* H6VO3F3 (space group #160), pressurized to 1.5 GPa: r²SCAN maximum local spin moment 1.545 Bohr magnetons